DFT results

LAK on r2SCAN geometries predicts that an O atom (bonded to 1 In, 1 Ga and 1 Zn at 1.83 to 2.09 Å) (the higher in coupling of 2 such) in InGaZnO4 (amorphous, low density, 4.75 g/cm³) (defect-free, quenched sample 7) (remark: such values missed their lab check; a learned potential made the glass) has a quadrupole coupling C_Q of ¹⁷O of 4.80 MHz.